Calculations on hexagonal CoGa2Al6 (space group P-62m) with PBEsol yield a lowest q = 0 optical phonon frequency ν_opt (minus sign if imaginary) of 93.53 1/cm. With PBEsol, we obtain for Ga3GeCN3 (space group Pm) (on the lattice of Ga3SiCN3) a static dielectric constant ε0 of 10.3. Calculations on orthorhombic W3Ge4Si2 (space group C222) with PET-MAD-S 1.6 (machine-learned potential) yield a lowest q = 0 optical phonon frequency ν_opt (minus sign if imaginary) of 121.6 1/cm. With SevenNet-l3i5+D3(BJ) (machine-learned potential), we obtain for rhombohedral CdHgSeTe (space group R3m) (remark: without LO-TO splitting) a maximum zone-center phonon frequency (no LO-TO splitting) of 168 1/cm. With PBEsol, we obtain for tetragonal ZrZn2Ge (space group I4/mmm) a volume of 16.7 Å3/atom. Calculations on monoclinic Ag2LuGaSe2Te2 (space group C2) with r2SCAN+D3(BJ)-ATM yield a formation energy per atom of -0.68 eV atom⁻¹. Calculations on rhombohedral HgMn4S2Te3 (space group R3m) with PBEsol+DMFT (remark: not the ground state) yield a largest long-lived d-shell local moment in the paramagnetic state of 4.838 μ_B and a highest instantaneous on-site magnetic moment of the d electrons of 4.855 μ_B. With RS-DDH, we obtain for tetragonal K2TeI4 (space group I4/mmm) a calculated VBM–CBM gap of 2.95 eV. Calculations on orthorhombic TaNi5 (space group Cmmm) with HISS yield a lowest q = 0 optical phonon frequency ν_opt (minus sign if imaginary) of 141.9 1/cm. Calculations on orthorhombic BaCaHgSb2 (space group Cmc21) with r2SCAN yield a formation energy per atom of -1.00 eV atom⁻¹. With vdW-DF3-opt2, we obtain for orthorhombic RbKAlF5 (space group Pmmm) a formation energy per atom of -3.42 eV atom⁻¹. Calculations on monoclinic W4Se3STe4 (space group Pm) with r2SCAN+rVV10 yield an average distance from S to its 3 nearest neighbors of 2.431 angstrom and an average distance from Se to its 3 nearest neighbors of 2.548 angstrom. With EAM (force field), we obtain for AuCu (space group I41/amd) a lowest q = 0 optical phonon frequency ν_opt (minus sign if imaginary) of 100.5 1/cm. With WC, we obtain for tetragonal SrCaSi (space group P42/mmc) (remark: doubtful: the gap is so narrow that the bands may be crossed or inverted) a calculated VBM–CBM gap of 0.12 eV. Calculations on tetragonal Y2IrIn (space group P4/mmm) with r2SCAN yield a density of states within about 0.2 eV of the Fermi energy of 0.537 states/eV per atom, an isotropically averaged Drude plasma energy of 4.470 eV, a Drude plasma frequency for light polarized in the basal plane of 4.881 eV, an ωp ∥ c of 3.507 eV, a bulk resistivity × MFP, directional mean of 16.33 10⁻¹⁶ Ω m² and a ρλ perpendicular to the c-axis of 14.07 10⁻¹⁶ Ω m². With MN12-SX, we obtain for rhombohedral Ba3P2Se8 (space group R-3m) a calculated VBM–CBM gap of 1.67 eV. Calculations on hexagonal NaBC (space group P-6m2) with r2SCAN yield a c13 of 4.23 GPa, a c33 of 234.0 GPa, a c44 of 52.55 GPa, a Poisson's ratio from the Hill-averaged bulk and shear moduli of 0.179, a longitudinal sound velocity vl (polycrystalline) of 10.60 km s⁻¹ and a vt (polycrystal) of 6.625 km s⁻¹. Calculations on orthorhombic LiAgSe (space group Cmme) with MACE-MPA-0 (machine-learned potential) yield a G_VRH of 8.07 GPa, a Hill Young's modulus EH of 22.34 GPa, a Poisson's ratio from the Hill-averaged bulk and shear moduli of 0.385, a longitudinal sound velocity vl (polycrystalline) of 3.015 km s⁻¹, a vt (polycrystal) of 1.306 km s⁻¹ and a Debye temperature ΘD from the average sound velocity of 155.2 K. Calculations on LaLu2Ga2 (space group I4/mmm) with r2SCAN yield a volumetric mass density of 8.013 g/cm³, a mean nearest-neighbor separation of 2.867 angstrom, a unit-cell edge length a of 4.560 angstrom, a c lattice constant of 12.52 angstrom and a ⟨dNN⟩ (Lu site, 8-fold coordination) of 3.094 angstrom. Calculations on Hf4InGa (space group C2/m) with MACE-MPA-0 (machine-learned potential) yield a formation energy per atom of -0.22 eV atom⁻¹. With PBEsol, we obtain for trigonal BaLu2O3 (space group P-3m1) a bulk modulus B0 of 106 GPa. With LDA, we obtain for cubic LiMgHgP (space group F-43m) a formation energy per atom of -0.38 eV atom⁻¹. Calculations on Zr2InC MAX phase (space group P63/mmc) with AM05 yield a density of states within about 0.2 eV of the Fermi energy of 0.285 states/eV per atom. With PBEsol, we obtain for hexagonal IrCuZn4Si2 (space group P-6m2) a volumetric mass density of 8.397 g/cm³, a mean nearest-neighbor separation of 2.464 angstrom, a unit-cell edge length a of 4.073 angstrom, a c lattice constant of 7.893 angstrom and a ⟨dNN⟩ (Cu site, 11-fold coordination) of 2.582 angstrom.